At the vdW-DF level, Ba2SrAl2SnO9 [P-3m1] (remark: doubtful: it includes the strain energy of another functional's geometry) shows a formation energy of -2.72 eV per atom.
According to r²SCAN, ordered BaSe0.5Te0.5 [R-3m] has a formation energy of -2.24 eV per atom.
At the vdW-DF-C09 level, WPtNi2 [I-4m2] (remark: doubtful: it includes the strain energy of another functional's geometry) shows a formation energy of -0.22 eV per atom.
At the PBEsol+D3 level, Na3Li2SbO5 [Cm] (remark: doubtful: it includes the strain energy of another functional's geometry) shows a formation energy of -1.74 eV per atom.
According to PET-OMAD-S (machine-learned potential), Mg2Cd4Se5Te [Cm] has a formation energy of -0.72 eV per atom.
According to r²SCAN, SbVO4 [Pbcn] has a formation energy of -2.05 eV per atom.
At the LDA level, BiSb2GaTe6 [P1] (remark: doubtful: it includes the strain energy of another functional's geometry) shows a formation energy of -0.09 eV per atom.
At the GGA-PBEsol level, Sc2Te3 [R-3c] shows a formation energy of -1.19 eV per atom.
According to AM05, VCo3Ga2 [P4/mmm] (remark: doubtful: it includes the strain energy of another functional's geometry) has a formation energy of -0.28 eV per atom.
According to r²SCAN, ScBi2S4Cl [C2/m] (remark: doubtful: it includes the strain energy of another functional's geometry) has a formation energy of -1.13 eV per atom.
At the GGA-PBEsol level, In3GaP4 [Pm-3m] shows a formation energy of -0.01 eV per atom.
At the PET-OMat-S (machine-learned potential) level, MnCoGe [Pnma] shows a formation energy of -0.22 eV per atom.
At the r²SCAN+D3(BJ) level, Al3B2P4As [Cm] shows a formation energy of -0.39 eV per atom.
At the GGA-PBEsol level, NbMoW4CN5 [Pm] shows a formation energy of -0.51 eV per atom.
At the r²SCAN level, CdSn5Te6 [C2/m] shows a formation energy of -0.28 eV per atom.
At the r²SCAN level, a free-standing 2D crystal of Hf3Ti2S4Se6 [Cm] (layer count 1) (remark: doubtful: it includes the strain energy of another functional's geometry) shows a formation energy of -1.52 eV per atom.
According to HSE, Ta3Nb4N7 [Amm2] has a formation energy of -1.29 eV per atom.
At the PET-MAD-S 1.6 (machine-learned potential) level, KLi2F3 [I4/mmm] shows a formation energy of -3.11 eV per atom.
According to MACE-MPA-0 (machine-learned potential), Hf3Ti4N7 [R3m] has a formation energy of -1.78 eV per atom.
At the r²SCAN level, Sc4C2F3 [P-3m1] (remark: doubtful: it includes the strain energy of another functional's geometry) shows a formation energy of -2.34 eV per atom.
According to MS-B86bl, SnPtO4 [I41md] (remark: doubtful: it includes the strain energy of another functional's geometry) has a formation energy of -0.92 eV per atom.
At the AM05 level, Cs4RhO4 [C2/m] (remark: doubtful: it includes the strain energy of another functional's geometry) shows a formation energy of -1.27 eV per atom.
At the r²SCAN level, MoPt2 [Immm] shows a formation energy of -0.39 eV per atom.
At the PET-OMAD-S (machine-learned potential) level, Pd2Au5Ag2 [C2/m] shows a formation energy of -0.08 eV per atom.
At the LDA level, InAl2Ga2P3As2 [Cm] (remark: doubtful: it includes the strain energy of another functional's geometry) shows a formation energy of -0.40 eV per atom.
According to r²SCAN, Cr2GaN [R3m] (remark: doubtful: it includes the strain energy of another functional's geometry) has a formation energy of -0.24 eV per atom.
At the optB88-vdW level, CaCuAl [I4/mmm] (remark: doubtful: it includes the strain energy of another functional's geometry) shows a formation energy of -0.33 eV per atom.
At the GGA-PBEsol level, BaAgI3 [C2/m] shows a formation energy of -1.33 eV per atom.
At the SevenNet-l3i5 (machine-learned potential) level, CoPd2PtNi8B4 [Cm] shows a formation energy of -0.23 eV per atom.
At the r²SCAN level, Sr3Cu3Zn8 [Immm] shows a formation energy of -0.17 eV per atom.
At the PET-OMAD-S (machine-learned potential) level, Sc2Cu2In [P4/mbm] shows a formation energy of -0.40 eV per atom.
At the r²SCAN+D3(BJ) level, a free-standing 2D crystal of GeSSe [P21/c] (layer count 1) shows a formation energy of -0.31 eV per atom.